| formula | symmetry | case | method | remark | result |
|---|---|---|---|---|---|
| KTaO₃ | Pm3̄m | cubic perovskite, uniaxial tension along [111], lateral stresses relaxed | r2SCAN | run without spin, though a magnetic state lies lower at the highest stress; past the first instability in r2SCAN | volume strain ε_V in tension at ε = 45% 27.0 %; volume strain ε_V in tension at ε = 47.5% 28.8 %; volume strain ε_V in tension at ε = 50% 30.7 %; volume strain ε_V in tension at ε = 52.5% 32.6 %; volume strain ε_V in tension at ε = 55% 34.4 %; volume strain ε_V in tension at ε = 57.5% 35.8 % |
| bare 4H-SiC(11-20) | - | Si atom (in ClH2Si; bonded to 2 H and Cl, and to C of the surface) of reacted SiH2Cl2 (split into ClH2Si (on C and Si) and Cl (on Si)), coverage 0.93 per nm² | PBEsol ΔSCF on r2SCAN+rVV10 geometries | its lab check passed, but had no case like this; other products may be lower | Si 2p3/2 binding energy (referenced to the vacuum level of the adsorbate-free surface, calibrated to one measured line) 107.08 eV; binding energy offset of the silicon 2p3/2 photoemission peak from the substrate's own peak 1.51 eV |
| reaction Co(tmeda)Cl2* → Co(CH3N(CH3)CH2CHN(CH3)CH3)Cl2* + H* on Si-terminated CoSi2(111) precovered with 8.1 H per nm² | - | 1.49 nm² cell, tmeda: tetramethylethylenediamine | rev-vdW-DF2 | this method missed its lab check on clean surfaces' barriers; an adsorbed state may be short-lived; it may split as it lands; the layer has a lower arrangement that the search missed; the barrier may be too low, as DFT didn't follow the whole path | reaction barrier measured from the adsorbed reactant 1.88 eV |
| a-InGaZnO (In:Ga:Zn = 2:1:3) | - | In atom (bonded to 6 O; 3.98 Å from the defect) at an O vacancy (charge +2; the missing O was bonded to 3 In and 1 Ga; nearest metals In at 2.2 Å, In at 2.3 Å, In at 2.5 Å, Ga at 2.6 Å and Ga at 3.1 Å) | LAK on r2SCAN geometries | such values missed their lab check, which had only other elements; a learned potential made the glass | ¹¹⁵In NMR quadrupolar coupling parameter C_Q 197 MHz |
| hydrogen interstitial (H_i) in amorphous In-Sn oxide with In:Sn = 1:1 | - | Fermi level at the conduction band edge, relative to ½H₂ | DD-PBE0 | a learned potential made the glass; not checked against measurements | formation energy spread (1σ) over sites at charge +1 0.23 eV; RMS deviation of the formation energy from its site average (q = -1, q = -1 limited to hydride configurations) 0.28 eV |
| Si-Si oxidation in the Si(SiH₃)₂(OH)-SiH₃ silicon cluster model by H₂O₂(aq) | - | 4 additional explicit water molecules, 1 M etchant, stepwise oxidation | LC-ωPBE-D3(BJ)/SMD//B3LYP-D4 | this method missed its lab check; the change with temperature is unreliable | log₁₀(k_TST/s⁻¹) per bond (80 °C, [etchant] = 1 M) -4.5 |
| dissociation of adsorbed RuOF₄ into adsorbed RuOF₃ and F on NH-precovered Ru(0001) (7.9 NH per nm²) | - | simulation cell of 1.02 nm² in the surface plane | harmonic transition-state theory on optB88-vdW//rev-vdW-DF2 | the same calculation in rev-vdW-DF2 missed its lab check on clean surfaces' barriers; the layer rearranges into a higher form than its reference, and a lower one may exist; the barrier may be too high, as the path starts above the reactants' lowest state; may be too fast, as any rise to the separated fragments isn't counted | log10(k_f/s⁻¹) at 200 °C 5.7; log10(k_f/s⁻¹) at 300 °C 7.0; log10(k_f/s⁻¹) at 400 °C 8.0 |
| pristine (110) facet of rutile-type TiO₂ | - | Al atom (in C2H6Al; bonded to 2 C, and to 2 O of the surface) of the adsorbed product of the step AlMe3 → AlMe2* + Me*, adsorbed at an areal density of 0.87/nm² | r2SCAN ΔSCF on r2SCAN+rVV10 geometries | its lab check passed, but had no case like this; its calibration, in a metal, may not carry over; the product may have lower forms | Al 2p3/2 binding energy (referenced to the vacuum level of the adsorbate-free surface, calibrated to one measured line) 78.50 eV |
| a-InGaZnO (In:Ga:Zn = 2:3:1) | - | O atom (bonded to 3 In and 1 Zn; 3.06 Å from the defect) at an O vacancy holding one H (charge -1; as H on metal; the missing O was bonded to 1 In and 2 Ga; nearest metals In at 1.8 Å, Ga at 1.8 Å, Ga at 2.4 Å, Zn at 2.8 Å and In at 2.9 Å) | r2SCAN | not checked against measurements; a learned potential made the glass; metals trap two of the electrons, and in HSE06 such forms are almost never as stable as charge +1; without the cell's charged background, about 0.2 eV higher per unit of positive charge; with the core hole its sign may differ | O 1s XPS binding energy shift (initial-state approximation) referenced to the mean of all O sites in the defect-free film -0.56 eV; initial-state oxygen 1s core-electron binding energy minus that of the same atom without the defect -0.10 eV |
| ordered Hf₀.₅Zr₀.₅O₂ | Pc | Sr_Hf–Ti_Hf complex, polar orthorhombic phase, Hf and Zr in alternate (001) planes, charge -1, spin 1/2, about C1 symmetry, nucleus: O with 1 O at 2.07 Å, 1 Hf at 2.08 Å, 1 Zr at 2.10 Å and 1 Sr at 2.33 Å, with the most spin | PBEsol on HSE06 geometries | this charge is never the stable one | ¹⁷O Fermi contact term -37.0 MHz; anisotropic ¹⁷O hyperfine coupling constant b (A∥ = a + 2b) -78.1 MHz; e²qQ/h for ¹⁷O -7.54 MHz; Voronoi spin population of the atom 0.497 electrons |
| clean Ir(111) | - | band of the antisymmetric deformation of CH3 bonded to N (mixed with the umbrella of CH3 bonded to N; the higher in wavenumber of 2 such; 16 modes per cell) at the reacting site after the step Hf(NMe2)4 → Hf(NMe2)3* + NMe2*, lateral cell size 1.0 nm² | rev-vdW-DF2 | not checked against measurements; the product may have lower forms | infrared intensity per cell for polarization perpendicular to the surface 11 km/mol |
| zinc-blende AlAs | F4̄3m | S_As defect, in the q = +1 charge state | PBEsol (partly with r2SCAN force constants) + T-matrix | not checked against measurements; the defect's scattering is probably a little low; a charged defect's resonance can depend on the cell's size | lowest resonance frequency in phonon scattering from the phase shifts, including broad resonances 4.0 THz |
| a-InGaZnO (In:Ga:Zn = 1:4:1) | - | O atom (bonded to 2 Ga and 2 Zn; 3.49 Å from the defect) at an O vacancy with one H 3.1 Å away (charge -1; as H on metal; the missing O was bonded to 3 Ga; the metals nearest to the vacant site are Ga at 1.6 Å, Ga at 2.3 Å, Ga at 2.6 Å, Ga at 3.0 Å and Zn at 3.2 Å) | r2SCAN | not checked against measurements; a learned potential made the glass; it may ionize in a larger cell; metals trap two of the electrons, and in HSE06 such forms are almost never as stable as charge +1; includes a lasting rearrangement of the glass; without the cell's charged background, about 0.2 eV higher per unit of positive charge; with the core hole its sign may differ | O 1s XPS binding energy shift (initial-state approximation) referenced to the mean of all O sites in the defect-free film -0.19 eV; initial-state oxygen 1s core-electron binding energy minus that of the same atom without the defect -0.02 eV |
| α-Al₂O₃ | - | W_Al defect, M_tot = 1 μ_B at q = +2, M_tot = 2 μ_B at q = +1 | r2SCAN | a lower state was found; such energies were too low in their lab check | vertical luminescence energy for conduction-band electron capture, initial defect charge +2 3.51 eV; vertical absorption energy for exciting an electron from the defect at charge +1 to the conduction band 5.80 eV; vertical transition energy for radiative hole capture, initial charge state +1 1.35 eV; vertical hole photoionization energy of the defect in charge state +2 3.64 eV |
| HfO₂(1̄11) (monoclinic, hydroxylated, 2.3 terminal OH nm⁻² + 2.3 bridging OH nm⁻²) | - | C atom (in C8H10O2Ru; bonded to 3 H and C; one of 2 alike) of the adsorbed product of the step Ru(dmbd)(CO)3 → Ru(dmbd)(CO)2* + CO (dmbd = 2,3-dimethylbutadiene), adsorbed at an areal density of 0.76/nm² | HSE06 ΔSCF on r2SCAN+rVV10 geometries | not checked against measurements; the product may have lower forms | core-level C 1s binding-energy shift (relative to C bonded to 3 H and C in gaseous Ru(dmbd)(CO)3) -1.13 eV |
| polar orthorhombic (Pca21) Hf₀.₅Zr₀.₅O₂ with Mg on 3.12% of the cation sites and compensating vacancies on 1.56% of the O sites | - | ε_xx = ε_yy = +3% referred to the polar phase's (001) plane, this phase's own lowest-energy orientation, one SQS realization, Zr₁₆Hf₁₅MgO₆₃ | PBEsol | not checked against measurements | energy relative to the polar o-phase (Pca2_1) film -22.6 meV per formula unit |
| Ca-Sn co-doped wurtzite AlN with 25% Ca and 25% Sn on the cation sites | - | fully relaxed Al₂₄Ca₁₂Sn₁₂N₄₈ supercell, one special quasi-random structure | r2SCAN+rVV10 | this method missed its lab check | piezoelectric coupling coefficient k_t^2 10.2 % |
| a-InGaZnO (In:Ga:Zn = 1:1:2) | - | O atom (bonded to 2 Ga and 1 Zn; 3.97 Å from the defect) at interstitial H (charge +1; as a hydroxyl; nearest metals Zn at 2.3 Å, Zn at 2.4 Å, Ga at 2.8 Å, Zn at 3.1 Å and Ga at 3.2 Å) | HSE06 on r2SCAN geometries | such values missed their lab check; a learned potential made the glass | ¹⁷O C_Q 5.44 MHz |
| gas-phase oxidative addition Rh(MeCp) + Cl2 → Rh(MeCp)Cl2 | - | - | collision theory for hard spheres 5 Å across | not checked against measurements; no saddle was found, and the real rate may be far lower; needs a change of spin, so may be far slower; may be far slower at low pressure | decadic logarithm of an upper limit on the high-pressure rate constant k_∞ (cm³ molecule⁻¹ s⁻¹) on the singlet potential energy surface at 100 °C -9.5; decadic logarithm of an upper limit on the high-pressure rate constant k_∞ (cm³ molecule⁻¹ s⁻¹) on the singlet potential energy surface at 200 °C -9.5; decadic logarithm of an upper limit on the high-pressure rate constant k_∞ (cm³ molecule⁻¹ s⁻¹) on the singlet potential energy surface at 300 °C -9.4; decadic logarithm of an upper limit on the high-pressure rate constant k_∞ (cm³ molecule⁻¹ s⁻¹) on the singlet potential energy surface at 400 °C -9.4 |
| reaction Al(CH3CH(CH2)CH3)3* → Al(CH3CH(CH2)CH3)2* + CH3CH(CH2)CH3* on Al-terminated RuAl(100) precovered with 1.9 CH3CH(CH2)CH3 per nm² | - | simulation cell of 1.61 nm² in the surface plane | harmonic transition-state theory on r2SCAN+rVV10//rev-vdW-DF2 | the same calculation in rev-vdW-DF2 missed its lab check on clean surfaces' barriers; may be too fast, as any rise to the separated fragments isn't counted | log10(k_f/s⁻¹) at 200 °C 3.1; log10(k_f/s⁻¹) at 300 °C 4.9; log10(k_f/s⁻¹) at 400 °C 6.2 |
| clean Rh(111) | - | N atom (bonded to 2 C and Hf, and to Rh of the surface; one of 2 alike) of intact adsorbed HfCp(NMe2)3, adsorbed at an areal density of 1.01/nm² | RPBE ΔSCF on r2SCAN+rVV10 geometries | not checked against measurements; partly dissociated, with a bond stretched by over 18% | core-level N 1s binding-energy shift (relative to N bonded to 2 C and Hf in gaseous HfCp(NMe2)3, a mean over 3 such atoms, after adding the adsorbate-free surface's work function) 0.79 eV |
| hafnon (HfSiO₄) | - | P_Si–Ti_Hf complex, charge -1, spin 1, about Cs symmetry, nucleus: Hf with 8 O at 2.12 to 2.31 Å, 3.6 Å from the atom with the most spin | DD-PBE0 on HSE06 geometries | hardly checked against measurements for such a metal; the isotropic part lacks core polarization | Hf-177 isotropic HFCC 2.20 MHz; ¹⁷⁷Hf anisotropic hyperfine parameter b (A∥ = a + 2b) 0.12 MHz |
| amorphous Ga-Zn-O with Ga:Zn = 1:5 | - | O atom (of a hydroxyl; neighbours Zn at 2.06 Å (which has 5 O), Zn at 2.07 Å (4 O), Zn at 2.10 Å (3 O); H at 0.970 Å; 0.97 Å from the defect) at interstitial H (charge -1; as a hydroxyl; nearest metals Zn at 2.3 Å, Zn at 2.3 Å, Zn at 2.4 Å, Zn at 2.4 Å and Zn at 2.5 Å) | LAK on r2SCAN geometries | such values missed their lab check; a learned potential made the glass; it may ionize in a larger cell; metals trap two of the electrons, and in HSE06 such forms are almost never as stable as charge +1; includes a lasting rearrangement of the glass | ¹⁷O C_Q -5.65 MHz; quadrupolar asymmetry parameter η_Q 0.56 |
| chlorine-passivated Si(100)-2×1 surface with a single Cl on every dimer atom | - | reacted AlMeCl2 (split into AlCl3 (with Cl from the slab, with no bond to the surface) and CH3 (on Si)), adsorbed at an areal density of 0.85/nm² | r2SCAN on r2SCAN+rVV10 geometries | other products may be lower | E_vac(with adsorbate) − E_vac(without adsorbate) 0.22 eV |
| MgF2(110) | - | reaction Mg* + F* + C2H6(g) → Mg(C2H5)* + HF(g) at a top Mg atom (originally bonded to 5 F), 1.58 nm² cell | ωB97M-V//r2SCAN+rVV10 | not checked against measurements | ΔE_uptake of the ligand 3.57 eV |
| RhAl | Pm3̄m | Mo diffusing by the vacancy mechanism, on the Rh sublattice, in a pair with one Rh vacancy | PBEsol on r2SCAN geometries | not checked against measurements | binding energy of the solute–vacancy pair (positive values mean binding) -0.05 eV |
| gas-phase dissociative ionization e⁻ + CrCpF → CrF + Cp⁺ + 2 e⁻ | - | - | PBE0-D3(BJ)//ωB97X-D3(BJ) | not checked against measurements | reaction threshold energy from thermochemistry at 0 K 11.33 eV |
| short-circuited Mo(110)/Pca2_1-Hf₀.₅Zr₀.₅O₂(001)/Mo(110) heterostructure | - | 8 cation planes thick, ordered alloy, bcc Mo strained to fit the film, abrupt single-domain model, polarization counted from cubic fluorite, with 1/2 O removed and 1/2 N added for each outermost cation at its top interface, polarized toward the top interface | PBEsol on r2SCAN+rVV10 geometries | not checked against measurements | out-of-plane electric field in the film (negative when opposite to the polarization) -0.6 MV/cm |
| Zn diffusion along the coincidence interface of Cu(111) with β-Si3N4(0001) | - | matched at 9:1 surface cells, rotated by 0°, Si3N4 strained by -0.3% and -0.3% | PBEsol | the same calculation in r2SCAN missed its lab check; an idealized interface | segregation energy from the energetically most favorable site in bulk copper (negative if exothermic) -0.13 eV |
| aqueous conversion of [Bi(NO3)2(H2O)4]⁺ (distorted dodecahedral, singlet, ligand bound by 4 O) to [Bi(NO3)2(H2O)5]⁺ (dodecahedral, singlet, ligand bound by 3 O) | - | balanced by liquid water; ligand, in any protonation state: nitrate | PBE0-D3(BJ)/SMD//B3LYP-D4 with no outer waters | not checked against measurements | standard Gibbs energy change at 25 °C 6.1 kJ mol⁻¹ |
| the aqueous cleavage of the Si-Ge bond of SiH2(OH)-GeH3 (a cluster model of SiGe) by NH2O⁻ | - | 3 further explicit waters, etchant at 1 mol/L, associative path | LC-ωPBE-D3(BJ)/SMD//B3LYP-D4 | this method missed its lab check | Gibbs free energy of the product complex relative to the separated reactants at 25 °C -89.8 kJ mol⁻¹ |
| Ta₂Si | I4/mcm | freestanding [100]-oriented nanowire, 0.45 nm in diameter,, wire stoichiometry Ta₄Si₂, 6 atoms in the 1D unit cell, temperature 300 K, axial current flow | PBEsol on rescaled r2SCAN geometries | not checked against measurements | ballistic conductance 2.14 G₀; specific ballistic conductance G_b/A 1.07 ×10¹⁵ S/m²; ballistic conductance per unit area relative to bulk 2.71; relative conductivity σ/σ_bulk (constant-τ approximation, same τ for both) 3.01 |